Formula; Symmetry; Theory; net magnetic moment μ [μB per atom]
Sc6Ga2Al; Immm, No. 71; DFT-r2SCAN; 0.00
KBeCrO3; P21/m, No. 11; r2SCAN+U; 0.00
RbPb2PuCl8; P-1, No. 2; r2SCAN+U; 0.42
pyrochlore Gd2Ir2O7; -; DFT-r2SCAN; 1.45